According to transition-state theory on r2SCAN+rVV10, H2 adsorbed on a full inhibitor layer of 1,3-dimethylimidazol-2-ylidene (bound by IMe → C5H7N2* + ½ H2; 3.4 per nm²) on clean (110) surface of tungsten (1.48 nm² cell) (remark: this method missed its lab check on layers' densities and losses) has a log10 of the prefactor of molecular desorption in s⁻¹ at 250 °C of 12.2, a log10(k_des/s⁻¹) for molecular desorption at 150 °C of 12.7, a log10(k_des/s⁻¹) for molecular desorption at 250 °C of 12.6, a log10(k_des/s⁻¹) for molecular desorption at 350 °C of 12.5 and a log10(k_des/s⁻¹) for molecular desorption at 450 °C of 12.4.

According to transition-state theory on r2SCAN+rVV10, H2 adsorbed on a full inhibitor layer of butylphosphonic acid (bound by BuPO3H2 + H* → PC4H10O3* + H2; 5.1 per nm²) on Si(100)-(2×1), with one H on each dimer atom (1.18 nm² cell) (remark: this method missed its lab check on layers' densities and losses) has a log10 of the prefactor of molecular desorption in s⁻¹ at 250 °C of 12.0, a log10(k_des/s⁻¹) for molecular desorption at 150 °C of 12.5, a log10(k_des/s⁻¹) for molecular desorption at 250 °C of 12.4, a log10(k_des/s⁻¹) for molecular desorption at 350 °C of 12.3 and a log10(k_des/s⁻¹) for molecular desorption at 450 °C of 12.3.

At the transition-state theory on r2SCAN+rVV10 level, H2 adsorbed on a-SiO2 (4.1 OH/nm²) bearing O-Co(CO)2* formed by O-H* + CpCo(CO)2 → O-Co(CO)2* + CpH (1.45 nm² cell) (remark: not checked against measurements; one patch of a glass that a learned potential made; the precursor's own reaction is doubtful; the slab has a lower form) shows a log10 of the prefactor of molecular desorption in s⁻¹ at 250 °C of 11.8, a log10(k_des/s⁻¹) for molecular desorption at 150 °C of 12.4, a log10(k_des/s⁻¹) for molecular desorption at 250 °C of 12.3, a log10(k_des/s⁻¹) for molecular desorption at 350 °C of 12.2 and a log10(k_des/s⁻¹) for molecular desorption at 450 °C of 12.1.

According to transition-state theory on r2SCAN+rVV10, H2 adsorbed on amorphous Ta2O5 surface with 4.7 OH per nm², after Mo(C6H6)2 adsorption via H transfer from O-H* to a C6H6 ligand, giving O-Mo(C6H6)(C6H6·H)* (1.27 nm² cell) (remark: not checked against measurements; one patch of a glass that a learned potential made; the slab has a lower form) has a log10 of the prefactor of molecular desorption in s⁻¹ at 250 °C of 12.5, a log10(k_des/s⁻¹) for molecular desorption at 150 °C of 12.7, a log10(k_des/s⁻¹) for molecular desorption at 250 °C of 12.7, a log10(k_des/s⁻¹) for molecular desorption at 350 °C of 12.7 and a log10(k_des/s⁻¹) for molecular desorption at 450 °C of 12.6.

According to transition-state theory on r2SCAN+rVV10, H2 adsorbed on a full inhibitor layer of butylphosphonic acid (bound by BuPO3H2 + OH* → PC4H10O3* + H2O; 3.4 per nm²) on amorphous MoO3 with 4.1 OH per nm² (a model of molybdenum's native oxide) (1.46 nm² cell) (remark: this method missed its lab check on layers' densities and losses; one patch of a glass that a learned potential made; the reference surface relaxed to a lower form) has a log10 of the prefactor of molecular desorption in s⁻¹ at 250 °C of 12.7, a log10(k_des/s⁻¹) for molecular desorption at 150 °C of 12.9, a log10(k_des/s⁻¹) for molecular desorption at 250 °C of 12.9, a log10(k_des/s⁻¹) for molecular desorption at 350 °C of 12.8 and a log10(k_des/s⁻¹) for molecular desorption at 450 °C of 12.8.

At the transition-state theory on r2SCAN+rVV10 level, bis(ethylcyclopentadienyl)ruthenium adsorbed on a full inhibitor layer of pyrrole (bound by pyrrole → C4H4N* + ½ H2; 3.9 per nm²) on bare TiN(100) surface (1.78 nm² cell) (remark: not checked against measurements; its electronic state is in doubt; with estimated vibrations) shows a log10 of the prefactor of molecular desorption in s⁻¹ at 250 °C of 18.2.